Calculated properties

When the initial uptake of tetrakis(dimethylamido)hafnium with no inhibitor on bare W(110) versus amorphous Si3N4 with 4.3 F and 4.3 NH per nm² (under 10 Pa of precursor) is calculated with transition-state theory on optB88-vdW//r²SCAN+rVV10 (no better than guessing on published processes) (remark: r2SCAN+rVV10 missed its lab check on sticking probabilities; first steps on ideal surfaces, not a film's selectivity; one patch of a glass that a learned potential made; the limits are for a further step that takes 1 s or no time; the slab has a lower form; this approach missed its lab check on selectivity; uptake on W(110) may be too high), the lower limit of log10 of the uptake rate on W(110) over that on fluorinated Si3N4 (250 °C) is 0.1, the lower limit of log10 of the uptake rate on W(110) over that on fluorinated Si3N4 (350 °C) is 1.1, the upper limit of log10 of the uptake rate on W(110) over that on fluorinated Si3N4 (250 °C) is 1.9 and the upper limit of log10 of the uptake rate on W(110) over that on fluorinated Si3N4 (350 °C) is 3.2.